r²SCAN+rVV10, against HSE06's band edges predicts that S-site P in orpiment (As2S3) (space group P21/c, No. 14) has a donor ionization energy ΔED from the conduction band edge of 1.58 eV, a dopant acceptor ionisation energy from the valence-band edge of 1.41 eV and a deepest defect level measured from the nearest band edge of 1.31 eV.
DFT-r2SCAN gives ThPtGe (space group F-43m) a formation enthalpy of -1.1 eV/atom.
r²SCAN+rVV10 gives Bi4LiS7 (space group Cm, No. 8) a net magnetization of 0.0 μ_B/atom.
r²SCAN+D4 gives the (10-13) surface of Bi2Te3 (space group P63mc) a surface energy γ of 0.4 J/m².
r²SCAN+rVV10 gives Fr2O (space group Fd-3m, No. 227) a cell volume per atom of 34 Å^3/atom.
HSE06+D3 gives PdSiO3 (space group Pmma, No. 51) a cell volume per atom of 12 Å^3/atom.
r²SCAN with independent particles and HSE06's gap gives CuCa3Sr3Li8P3N12 (space group P21, No. 4) (gap: HSE06, wavelength: 589, thickness: 500) a spread of the absorption onset energy E_onset between polarisations of 0.39 eV, a linear absorption coefficient at a wavelength of 589 nm of 0.00 per μm, a maximum theoretical power conversion efficiency (PCE) of a solar absorber layer 500 nm thick of 1.2 %, an ion-clamped dielectric constant within the independent-particle approximation (IPA) of 4.50 and an Abbe number Vd of 19.0.
DFT-r2SCAN gives Pt5InSi (space group P4/mmm) a cell volume per atom of 16 Å^3/atom.
DFT-HSE06 predicts that PtCa6I10 (space group P-1, No. 2) has a calculated band gap of 3.1 eV.
DFT-r2SCAN predicts that the (112) facet of PtMgSi (space group Pnma, No. 62) has a work function Φ of 4.3 eV.
DFT-r2SCAN gives AuNb2TaC2S (space group R3m, No. 160) a density of 10.34 g/cc, an energy above the convex hull of competing phases of 61 meV/atom, a cohesion energy of 6.76 eV/atom and a N(EF) of 0.54 per eV per atom.
HSE06+D3 predicts that Cs4TaAsS3 (space group P-1) has a calculated band gap of 2.7 eV.
r²SCAN+rVV10 predicts that GeTa2O6 (space group Cc, No. 9) has a formation enthalpy of -2.7 eV/atom.
HSE06+D3 predicts that SnMgS2 (space group P21/m, No. 11) has a calculated minimum direct band gap of 1.82 eV, a calculated energy gap including spin-orbit interaction of 1.41 eV, a density of 4.31 g/cc and an energy above the convex hull of competing phases of 90 meV/atom.
DFT-r2SCAN predicts that the (10-12) surface of V3Re4N5 (space group P-6m2) has a surface energy γ of 3.1 J/m².
HSE06 with spin-orbit coupling predicts that In4K5Br9 (space group I4/mmm, No. 139) has an Eg,dir − Eg (HSE06+SOC) of 0.00 eV and a HSE06 band gap reduction due to spin-orbit coupling of 0.04 eV.
DFT-r2SCAN gives Cs4Rb8Cu12V7SbO32 (space group R3m) a cell volume per atom of 18 Å^3/atom.
r²SCAN+rVV10 predicts that Sn4Cu3I (space group R-3m, No. 166) has a density of 7.35 g/cc, a cohesion energy of 3.44 eV/atom and a N(EF) of 0.367 per eV per atom.
DFT-HSE06 predicts that HgC12F23 (space group P-1, No. 2) has a calculated minimum direct band gap of 4.39 eV and a calculated energy gap including spin-orbit interaction of 4.37 eV.
DFT-r2SCAN predicts that Ir8Ti2CsSb2 (space group Amm2, No. 38) has a density of 11.62 g/cc, an energy above the convex hull of competing phases of 448 meV/atom, a cohesion energy of 5.73 eV/atom and a N(EF) of 0.50 per eV per atom.
DFT-r2SCAN gives Th2HfTaON5 (space group Pc) a cell volume per atom of 14 Å^3/atom.
DFT-r2SCAN gives SnNi2Ba2P (space group Cmc21, No. 36) a formation enthalpy of -0.7 eV/atom.
RPBE gives the (100) facet of NaCl-type MnN an adsorption energy of atomic hydrogen at the GGA-RPBE level of 0.07 eV, a ΔE_OH* (RPBE) of 0.49 eV and an E_ads(H) − E_ads(OH) (RPBE) of -0.43 eV.
DFT-r2SCAN predicts that Si6Se (space group Cmcm, No. 63) has a r2SCAN high-frequency relative permittivity of 10.29.
r²SCAN+rVV10 gives BaPaN2 (space group P63/mmc) a net magnetization of 0.0 μ_B/atom.
r²SCAN+rVV10 predicts that the (10-1) facet of realgar (As4S4) (space group P21/c, No. 14) has a surface energy γ of 0.2 J/m².
DFT-r2SCAN predicts that GaNdO3 (space group Pnma, No. 62) has a density of 7.52 g/cc and an energy above the convex hull of competing phases of 0 meV/atom. Experiment gives it a density of 7.57 g/cm³ (orthorhombic, single crystal).
r²SCAN+rVV10 gives W7Sb4S14 (space group P-3, No. 147) a density of 6.76 g/cc, an energy above the convex hull of competing phases of 26 meV/atom and a cohesion energy of 5.25 eV/atom.
r²SCAN+U gives Rb2Ni2C6O15 (space group R-3c) a calculated band gap of 4.2 eV.
DFT-r2SCAN gives Ta4SiB5 (space group Cmcm) a shear modulus of 220 GPa and an E-modulus of 525 GPa.
DFT-r2SCAN predicts that Bi2Pd15Y3 (space group P4/mmm, No. 123) has a net magnetization of 0.0 μ_B/atom.
r²SCAN+rVV10 predicts that PdAs2 (space group Pnnm, No. 58) has a density of 7.62 g/cc, an energy above the convex hull of competing phases of 29 meV/atom, a cohesion energy of 3.85 eV/atom and a N(EF) of 0.25 per eV per atom. As measured, PdAs2 (pyrite, Pa-3) has a density of 7.93 g/cm³ (single crystal, calculated from the measured unit cell).